With DFT (r2SCAN), we obtain for an O atom (bonded to 1 In, 1 Ga and 1 Zn; 3.57 Å from the defect) at interstitial H (charge -1; as a hydroxyl; nearest metals Ga at 2.3 Å, Zn at 2.5 Å, Zn at 2.5 Å, Zn at 2.5 Å and Ga at 2.6 Å) in a-In–Ga–Zn–O with cation ratio In:Ga:Zn = 4:2:3 (remark: such values missed their lab check; a learned potential made the glass; it may ionize in a larger cell; metals trap two of the electrons, and in HSE06 such forms are almost never as stable as charge +1) a C_Q(¹⁷O) of 5.70 MHz and an EFG tensor asymmetry of 0.43.

Calculations on one Kr atom in amorphous Si<sub>2</sub>N<sub>2</sub>O network (at one cell's bottleneck, in a ring of 6 Si, 5 N and 1 O atoms, centred 1.81 Å from the nearest atom of the undisturbed glass, closest contact Kr to N 2.46 Å, at the transition state) with r2SCAN+rVV10 (remark: a learned potential made the glass) yield a highest harmonic vibrational wavenumber of the guest in the rigid glass of 280 1/cm and a 2nd highest harmonic normal-mode frequency of the gas species with the glass network fixed of 180 1/cm.

Calculations on the recoil ejection of F from the surface of fluorinated monoclinic HfO2(001), with 7.6 bridging F per nm² (kick 25° from the outward normal at a random open azimuth to the F atom, which has 2 F-Hf bonds to the surface and is outermost, 1.06 nm² cell at 0 K, one trajectory after a recoil of 9.732 eV) with r2SCAN molecular dynamics (remark: the fragment may still share charge with the slab where its flight was stopped) yield a sphere-integrated magnetic moment on the F after 6.46 fs of 0.00 Bohr magnetons, a sphere-integrated magnetic moment on the F after 12.52 fs of 0.00 Bohr magnetons, a sphere-integrated magnetic moment on the F after 19.29 fs of 0.00 Bohr magnetons, a sphere-integrated magnetic moment on the F after 28.14 fs of 0.00 Bohr magnetons, a sphere-integrated magnetic moment on the F after 37.97 fs of 0.00 Bohr magnetons and a sphere-integrated magnetic moment on the F after 47.07 fs of 0.28 Bohr magnetons.

Calculations on the reaction NH3* → NH2* + H* on Ru(0001) precovered with 9.8 CH per nm² (1.02 nm² cell) with optB88-vdW//rev-vdW-DF2 (remark: the same calculation in rev-vdW-DF2 missed its lab check on clean surfaces' barriers; the barrier may be too high, as the path starts above the reactants' lowest state) yield a barrier height from the adsorbed reactant to the transition state of 1.32 eV, a reverse activation barrier from the separately adsorbed products of 1.37 eV and an E<sub>TS</sub>(covered) − E<sub>TS</sub>(clean), both relative to the gas phase of 0.18 eV.

With r2SCAN on r2SCAN+rVV10 geometries, we obtain for intact adsorbed tricarbonyl(2,3-dimethylbutadiene)ruthenium on clean (100)-oriented TiN surface (coverage 0.86 per nm²) a work function after adsorption of 3.24 eV.

Calculations on atomic H on the (0001) face of β-Si<sub>3</sub>N<sub>4</sub> with 6.0 OH and 6.0 NH per nm² (coverage 0.67 per nm²) with r2SCAN+rVV10 (remark: the surface is metastable, as it has a lower form) yield a q<sub>ads</sub> (Bader, net) of 0.01 e, a vacuum level shift ΔE<sub>vac</sub> due to adsorption of -0.01 eV and a magnitude of the net Hirshfeld spin moment on the adsorbate of 0.81 Bohr magnetons.

With ωB97M-V//ωB97X-D3(BJ), we obtain for the gas-phase dissociative electron attachment e⁻ + MeN=CH2 → H2CN⁻ + CH3 (parent molecule: N-methylmethanimine) (remark: not checked against measurements) a thermodynamic threshold energy at 0 K of 2.58 eV.

Calculations on a Si vacancy with added 2 H near the interface of Si3N4 on Si(001) (3.8 Å into the Si from interface 1) with DFT (r2SCAN) (remark: one site in one model; the defect moves or rebonds away from this site; includes a wider rearrangement of the stack; the carrier is trapped on other atoms nearby; not checked against measurements) yield a binding energy (positive if bound) relative to 2 separate atoms of interstitial H 8.5 Å into the Si (Fermi level at mid-gap of Si) of 3.74 eV.